First-principles data

With DFT (LDA), we obtain for the (013) surface of Ti3Ru [Immm] a surface energy per unit area of 2.53 J m-2.
With DFT-r2SCAN, we obtain for GeTa [P2₁3, #198] an incompressibility of 188 GPa.